According to r2SCAN+SOC, the (110) surface of WIr2Al [P4/mmm] (4.0 Å film) (remark: doubtful: it includes the strain energy of another functional's geometry) has a specific surface energy of 2.94 J/m^2.